{"formula": "(0001)-oriented wurtzite-phase ZnO, surface-hydroxylated to 5.6 bridging OH groups/nm²", "case": "surface Zn atom (bonded to H and 3 O; 1.1 Å below the adsorbate-free surface's top heavy atom) beside intact adsorbed SiH4, coverage 0.92 per nm²", "xc": "r2SCAN ΔSCF on r2SCAN+rVV10 geometries", "remark": "its lab check passed, but had no case like this; the slab has an unscreened polarization field; the slab's own field lowers the top's lines by roughly 0.2 eV against the substrate's; its calibration, in a metal, may not carry over; at best metastable, as a reacted form is lower; a bond of the surface opens", "core-level Zn 2p3/2 binding energy (from the vacuum level of the adsorbate-free surface, calibrated to one measured line) [eV]": 1024.26}